compound, symmetry, functional, E_f [eV atom⁻¹]
La5NSe4, I4/m, DFT-r2SCAN, -2.05
ErMn2Si2 (erbium manganese silicide), I4/mmm, DFT-r2SCAN, -0.64
Ba4N2I, P2/m, r²SCAN+rVV10, -0.97
lithium metathioborate (LiBS2), I-42d, DFT-HSE06, -0.89
LiCr4Mo(CO)20(C2HNF2)3(CN)F2, P1, r²SCAN+rVV10, -0.74
KNb2O5 (potassium niobium oxide), Cmmm, DFT-r2SCAN, -2.76
Th2Pt2PbSn, P-4m2, r²SCAN+rVV10, -1.08
Cu3Al4SbSe6, R3, DFT-r2SCAN, -0.68